DFT results

Mo4CoNb (#35), +1.6% equibiaxial strain in (001) / HISS / theoretical band gap: 0.00 eV
Na2KSb (#225), +0.8% equibiaxial strain in (001) / PET-MAD-S 1.6 (machine-learned potential) / orientation-averaged phonon thermal conductivity at 300 K: 1.357 W/m·K / in-plane (⊥ c) lattice thermal conductivity at 300 K: 1.349 W/m·K / lattice thermal conductivity in the c direction at 300 K: 1.372 W/m·K / Tr(κL)/3 at 300 K with zero isotopic mass variance: 1.359 W/m·K
CdZn3O2S2 (#5), +1% equibiaxial strain in (001) / r2SCAN / longest Cd bond length in the first coordination shell: 2.512 Å / ε⊥ (normal to the (001) plane): -1.196 %
MgCdS2 (#31), [001] axis strained uniaxially by +2.4% / r2SCAN / static dielectric constant κ: 7.6
NiReB2 (#38) / HSE06 / lowest ω_opt(Γ) (< 0 if imaginary): 125.0 cm-1
LiO2Cl (#63), P = 3 GPa / G0W0+BSE / Eb (lowest direct exciton): 2.865 eV / 589 nm refractive index with excitonic contributions included: 1.662
4H-ZnS / HSE12 / theoretical band gap: 3.80 eV [experimental value: band gap = 3.85 eV (4H)]
Heusler SnPd2Ti / LAK / N(E) within ~0.2 eV of EF: 0.583 states/eV per atom / mean Fermi velocity ⟨vF⟩: 3.610 10⁵ m/s
Au2IrCd3 (#123) / PBEsol / volume per atom: 17.4 Å³/atom
Ga2Al3InN6 (#8) / HSE12s (remark: doubtful: it includes the strain energy of another functional's geometry) / enthalpy of mixing ΔH_mix from the P31m end members InGa5N6 and InAl5N6: -9.276 meV atom⁻¹
Al2InNAs2 (#71) / LDA (remark: without LO-TO splitting) / top zone-centre optical mode: 387 cm-1
Zr2C (#164) / PET-OMAD-S (machine-learned potential) / volume per atom: 16.9 Å³/atom